First-principles data

Within r²SCAN, Ca3Zn3Al intermetallic (space group Cmcm) is found to have a calcium 3d density of states at the Fermi energy per eV per calcium atom of 0.56, a zinc 3d density of states at the Fermi energy per eV per zinc atom of 0.008 and an aluminum 3p density of states at the Fermi energy per eV per aluminum atom of 0.47.

the lanthanum silver fluoride LaAg2F6 (space group C2/m) was studied in r²SCAN, where its silver 4d density of states at the Fermi energy per eV per silver atom equals 1.18, its lanthanum 5d density of states at the Fermi energy per eV per lanthanum atom equals 0.028, its lanthanum 4f density of states at the Fermi energy per eV per lanthanum atom equals 0.007 and its fluorine 2p density of states at the Fermi energy per eV per fluorine atom equals 0.18.

Within r²SCAN, the lanthanum nickel phosphide LaNi3P2 (space group C2/m) is found to have a lanthanum 5d density of states at the Fermi energy per eV per lanthanum atom of 0.60, a lanthanum 4f density of states at the Fermi energy per eV per lanthanum atom of 0.098, a nickel 3d density of states at the Fermi energy per eV per nickel atom of 0.90 and a phosphorus 3p density of states at the Fermi energy per eV per phosphorus atom of 0.41.

NbW6Mo intermetallic (space group Cmmm) was studied in r²SCAN, where its niobium 4d density of states at the Fermi energy per eV per niobium atom equals 0.32, its tungsten 5d density of states at the Fermi energy per eV per tungsten atom equals 0.32 and its molybdenum 4d density of states at the Fermi energy per eV per molybdenum atom equals 0.32.

Within r²SCAN, Sc13Ga2 intermetallic (space group P-1) is found to have a scandium 3d density of states at the Fermi energy per eV per scandium atom of 0.96, a gallium 4s density of states at the Fermi energy per eV per gallium atom of 0.021 and a gallium 4p density of states at the Fermi energy per eV per gallium atom of 0.27.

α-Mn-type Hf5Re24 was studied in r²SCAN, where its hafnium 5d density of states at the Fermi energy per eV per hafnium atom equals 0.47 and its rhenium 5d density of states at the Fermi energy per eV per rhenium atom equals 0.77.

Mg3CuGa2 intermetallic (space group Pnma) was studied in r²SCAN, where its copper 3d density of states at the Fermi energy per eV per copper atom equals 0.075, its gallium 4s density of states at the Fermi energy per eV per gallium atom equals 0.051 and its gallium 4p density of states at the Fermi energy per eV per gallium atom equals 0.52.

the barium sulfide Ba4S (space group Pm-3m) was studied in r²SCAN+rVV10, where its barium 5d density of states at the Fermi energy per eV per barium atom equals 1.08 and its sulfur 3p density of states at the Fermi energy per eV per sulfur atom equals 0.064.

Within r²SCAN, CaAu2InAl intermetallic (space group P4/nmm) is found to have a calcium 3d density of states at the Fermi energy per eV per calcium atom of 0.41, a gold 5d density of states at the Fermi energy per eV per gold atom of 0.084, an indium 5s density of states at the Fermi energy per eV per indium atom of 0.052, an indium 5p density of states at the Fermi energy per eV per indium atom of 0.45 and an aluminum 3p density of states at the Fermi energy per eV per aluminum atom of 0.53.

Within r²SCAN, Y2RhAuGa4 intermetallic (space group Amm2) is found to have an yttrium 4d density of states at the Fermi energy per eV per yttrium atom of 0.60, a rhodium 4d density of states at the Fermi energy per eV per rhodium atom of 0.40, a gold 5d density of states at the Fermi energy per eV per gold atom of 0.076, a gallium 4s density of states at the Fermi energy per eV per gallium atom of 0.026 and a gallium 4p density of states at the Fermi energy per eV per gallium atom of 0.25.

Nb12MoIn3 intermetallic (space group Pmmm) was studied in r²SCAN, where its niobium 4d density of states at the Fermi energy per eV per niobium atom equals 1.08, its molybdenum 4d density of states at the Fermi energy per eV per molybdenum atom equals 0.45, its indium 5s density of states at the Fermi energy per eV per indium atom equals 0.024 and its indium 5p density of states at the Fermi energy per eV per indium atom equals 0.27.

BaPdBi intermetallic (space group P-6m2) was studied in r²SCAN+rVV10, where its barium 5d density of states at the Fermi energy per eV per barium atom equals 0.42, its palladium 4d density of states at the Fermi energy per eV per palladium atom equals 0.49, its bismuth 6s density of states at the Fermi energy per eV per bismuth atom equals 0.018 and its bismuth 6p density of states at the Fermi energy per eV per bismuth atom equals 1.03.

Pd3CuGa intermetallic (space group Cmcm) was studied in r²SCAN, where its palladium 4d density of states at the Fermi energy per eV per palladium atom equals 0.20, its copper 3d density of states at the Fermi energy per eV per copper atom equals 0.12, its gallium 4s density of states at the Fermi energy per eV per gallium atom equals 0.054 and its gallium 4p density of states at the Fermi energy per eV per gallium atom equals 0.31.

Within r²SCAN+U, Sr2Ca6Mn8O21 (space group P1) is found to have a strontium 4d density of states at the Fermi energy per eV per strontium atom of 0.018, a calcium 3d density of states at the Fermi energy per eV per calcium atom of 0.006, a manganese 3d density of states at the Fermi energy per eV per manganese atom of 0.22 and an oxygen 2p density of states at the Fermi energy per eV per oxygen atom of 0.073.

VCoPd6 intermetallic (space group P4/mmm) was studied in r²SCAN, where its vanadium 3d density of states at the Fermi energy per eV per vanadium atom equals 1.33, its cobalt 3d density of states at the Fermi energy per eV per cobalt atom equals 1.28 and its palladium 4d density of states at the Fermi energy per eV per palladium atom equals 0.81.

CaMg2Sn3 intermetallic (space group Cmmm) was studied in r²SCAN, where its calcium 3d density of states at the Fermi energy per eV per calcium atom equals 0.35, its tin 5s density of states at the Fermi energy per eV per tin atom equals 0.065 and its tin 5p density of states at the Fermi energy per eV per tin atom equals 0.43.

Within r²SCAN+rVV10, Sr6PdPt (space group Amm2) is found to have a strontium 4d density of states at the Fermi energy per eV per strontium atom of 0.42, a palladium 4d density of states at the Fermi energy per eV per palladium atom of 0.051 and a platinum 5d density of states at the Fermi energy per eV per platinum atom of 0.066.

Within r²SCAN, Ti2Fe2Zn intermetallic (space group Immm) is found to have a titanium 3d density of states at the Fermi energy per eV per titanium atom of 0.89, an iron 3d density of states at the Fermi energy per eV per iron atom of 0.69 and a zinc 3d density of states at the Fermi energy per eV per zinc atom of 0.016.

Within r²SCAN, Hf2TiAgC (space group P4/mmm) is found to have a hafnium 5d density of states at the Fermi energy per eV per hafnium atom of 0.48, a titanium 3d density of states at the Fermi energy per eV per titanium atom of 0.76, a silver 4d density of states at the Fermi energy per eV per silver atom of 0.12 and a carbon 2p density of states at the Fermi energy per eV per carbon atom of 0.060.

elemental bismuth (Bi) (space group I4/mmm) was studied in r²SCAN+rVV10, where its bismuth 6s density of states at the Fermi energy per eV per bismuth atom equals 0.038 and its bismuth 6p density of states at the Fermi energy per eV per bismuth atom equals 0.43.

Within r²SCAN, Mg2Pt9Zn (space group P4/mmm) is found to have a platinum 5d density of states at the Fermi energy per eV per platinum atom of 0.91 and a zinc 3d density of states at the Fermi energy per eV per zinc atom of 0.023.

Sc8SiSe4S3 (space group R-3m) was studied in r²SCAN, where its scandium 3d density of states at the Fermi energy per eV per scandium atom equals 0.79, its silicon 3p density of states at the Fermi energy per eV per silicon atom equals 0.077, its selenium 4p density of states at the Fermi energy per eV per selenium atom equals 0.069 and its sulfur 3p density of states at the Fermi energy per eV per sulfur atom equals 0.039.

Within r²SCAN, Mg2Zn3Al2 (space group C2/m) is found to have a zinc 3d density of states at the Fermi energy per eV per zinc atom of 0.008 and an aluminum 3p density of states at the Fermi energy per eV per aluminum atom of 0.33.

Zr2Rh12P7 (space group P-3) was studied in r²SCAN, where its zirconium 4d density of states at the Fermi energy per eV per zirconium atom equals 0.78, its rhodium 4d density of states at the Fermi energy per eV per rhodium atom equals 0.78 and its phosphorus 3p density of states at the Fermi energy per eV per phosphorus atom equals 0.26.

the yttrium aluminum germanide Y3AlGe3 (space group Cmcm) was studied in r²SCAN, where its yttrium 4d density of states at the Fermi energy per eV per yttrium atom equals 0.73, its aluminum 3p density of states at the Fermi energy per eV per aluminum atom equals 0.18, its germanium 4s density of states at the Fermi energy per eV per germanium atom equals 0.022 and its germanium 4p density of states at the Fermi energy per eV per germanium atom equals 0.21.

Within r²SCAN, AuBe12 intermetallic (space group I4/mmm) is found to have a gold 5d density of states at the Fermi energy per eV per gold atom of 0.20.

Within r²SCAN, Sc5RhAu4 intermetallic (space group P4/mmm) is found to have a scandium 3d density of states at the Fermi energy per eV per scandium atom of 0.68, a rhodium 4d density of states at the Fermi energy per eV per rhodium atom of 0.51 and a gold 5d density of states at the Fermi energy per eV per gold atom of 0.093.

Within r²SCAN, ZrTa3V8 (space group P3m1) is found to have a zirconium 4d density of states at the Fermi energy per eV per zirconium atom of 0.71, a tantalum 5d density of states at the Fermi energy per eV per tantalum atom of 0.68 and a vanadium 3d density of states at the Fermi energy per eV per vanadium atom of 1.07.

Within r²SCAN, MgMnGa2 intermetallic (space group P4/mmm) is found to have a manganese 3d density of states at the Fermi energy per eV per manganese atom of 0.40, a gallium 4s density of states at the Fermi energy per eV per gallium atom of 0.062 and a gallium 4p density of states at the Fermi energy per eV per gallium atom of 0.28.

Sr3Au3Ga8 intermetallic (space group C2/m) was studied in r²SCAN, where its strontium 4d density of states at the Fermi energy per eV per strontium atom equals 0.31, its gold 5d density of states at the Fermi energy per eV per gold atom equals 0.087, its gallium 4s density of states at the Fermi energy per eV per gallium atom equals 0.059 and its gallium 4p density of states at the Fermi energy per eV per gallium atom equals 0.29.

Within r²SCAN, Sc3PdGa2AlGe2 (space group Amm2) is found to have a scandium 3d density of states at the Fermi energy per eV per scandium atom of 0.64, a palladium 4d density of states at the Fermi energy per eV per palladium atom of 0.22, a gallium 4s density of states at the Fermi energy per eV per gallium atom of 0.054, a gallium 4p density of states at the Fermi energy per eV per gallium atom of 0.21, an aluminum 3p density of states at the Fermi energy per eV per aluminum atom of 0.16 and a germanium 4s density of states at the Fermi energy per eV per germanium atom of 0.025.

ScRhIn intermetallic (space group Pnma) was studied in r²SCAN, where its scandium 3d density of states at the Fermi energy per eV per scandium atom equals 0.35, its rhodium 4d density of states at the Fermi energy per eV per rhodium atom equals 0.29, its indium 5s density of states at the Fermi energy per eV per indium atom equals 0.043 and its indium 5p density of states at the Fermi energy per eV per indium atom equals 0.31.